Calculated properties

GGA-PBEsol gives AgPt$_{3}$Ca$_{2}$ (space group No. 166) an intrinsic resistivity at 300 K of 21.5 μΩ cm.

GGA-PBEsol predicts that TlLa$_{2}$Te (space group No. 63) has a min. optical phonon freq. at Γ (imag. as negative) of 30.22 cm^-1.

r²SCAN gives AuCaAs (space group No. 187) (+3% uniaxial strain along [1-100]) (remark: without LO-TO splitting) an ω$_{max}$(Γ) of 182 cm^-1.

LDA predicts that InGaTe5 (space group Cmc21) (remark: doubtful) has a directional harmonic mean hole mass ⟨1/m$_{h}$*⟩⁻¹ of 0.731 mₑ.

PET-OMat-S (machine-learned potential) gives B6NP5 (space group Pmm2) a min. optical phonon freq. at Γ (imag. as negative) of 176.3 cm^-1.

r2SCAN+rVV10 predicts that Bi$_{3}$Ni$_{4}$PTe$_{4}$ (space group No. 156) has a heat of formation of -0.15 eV per atom.

HSE gives In$_{2}$AlIr$_{3}$Ru$_{3}$Zr$_{3}$ (space group No. 44) a mixing energy relative to ZrRuIrAl and ZrRuIrIn in the F$\bar{4}$3m structure of 2.635 meV per atom.

LDA predicts that MoPt2-type Pt$_{2}$V (-1.5% biaxial strain in the (010) plane) has a density of states within about 0.2 eV of the Fermi energy of 0.666 states/eV per atom and an average band velocity magnitude at E$_{F}$ of 4.866 10⁵ m/s.

PET-OMat-S (machine-learned potential) gives MoNaCl$_{6}$ (space group No. 148) (+1% uniaxial strain along [0001]) a min. optical phonon freq. at Γ (imag. as negative) of 50.33 cm^-1.

GGA-PBEsol predicts that NiNbP2 (space group P63/mmc) has a min. optical phonon freq. at Γ (imag. as negative) of 130.3 cm^-1, a phonon contribution to the basal-plane electrical resistivity at 300 K of 21.34 μΩ cm, a ρ$_{ph}$(300 K) along c of 9.554 μΩ cm, a dimensionless electron–phonon coupling λ$_{el}$-ph of 0.299 and a conduction-electron mean free path at 300 K of 9.627 nm.

MS2 gives SnPtScLi (space group No. 216) a directional harmonic mean hole mass ⟨1/m$_{h}$*⟩⁻¹ of 0.324 mₑ.

r²SCAN predicts that NbLi$_{3}$S$_{3}$Te (space group No. 160) (+2% biaxial strain in the (0001) plane, other dimensions held) has a min. optical phonon freq. at Γ (imag. as negative) of 60.29 cm^-1, an average electronic part of the relative permittivity of 3.259, a long-wavelength refractive index n$_{∞}$ averaged over polarisation directions of 1.805 and a n$_{e}$ − n$_{o}$ of 0.091.

optB88-vdW predicts that Hf$_{2}$Ge (space group No. 140) has a V/N of 19.6 Å3/atom.

BEEF-vdW gives HfLi$_{2}$Sr$_{2}$Se$_{5}$ (space group No. 12) (-1% biaxial strain in the (001) plane) an average in-plane stress (tensile positive) of -0.918 GPa.

GGA-PBEsol predicts that ordered AlP$_{0.75}$As$_{0.25}$ (space group No. 115) has a static dielectric constant of 10.7.

HSE12s predicts that WAs$_{2}$ (space group No. 194) has a min. optical phonon freq. at Γ (imag. as negative) of 55.80 cm^-1.

r²SCAN gives Al$_{2}$Mg$_{6}$N (space group No. 225) a dimensionless electron–phonon coupling λ$_{el}$-ph of 0.357 and a conduction-electron mean free path at 300 K of 10.80 nm.

MACE-MPA-0 (machine-learned potential) gives CuBC$_{4}$N$_{4}$ (space group No. 215) (-4.5% uniaxial strain along [001], other dimensions held) a strain energy per atom of 8.123 meV per atom and a uniaxial stress (tension positive) of -3.841 GPa.

GGA-PBEsol gives Ca$_{2}$Ba$_{2}$P$_{2}$O (space group No. 139) (remark: without LO-TO splitting) an ω$_{max}$(Γ) of 364 cm^-1.

r²SCAN gives ordered Ta$_{0.5}$Nb$_{0.5}$Pd (space group No. 123) a ρ × λ parallel to the c axis of 7.162 10⁻¹⁶ Ω m².

r²SCAN gives ordered Ge$_{0.125}$Si$_{0.875}$ (space group No. 156) (-0.5% biaxial strain in the (10-10) plane) a V/N of 20.2 Å3/atom.

optB86b-vdW predicts that PbLi$_{2}$F$_{6}$ (space group No. 162) has an electron effective mass m* of 0.88 mₑ.

HSE predicts that cubic Laves phase Co$_{2}$Ti (+3% biaxial strain in the (110) plane, other dimensions held) (remark: without LO-TO splitting) has an ω$_{max}$(Γ) of 343 cm^-1.

SOGGA predicts that PbVO2H (space group P4/mmm) (on the lattice of BaVO2H) has a net spin moment of 0.33 μ_B/atom.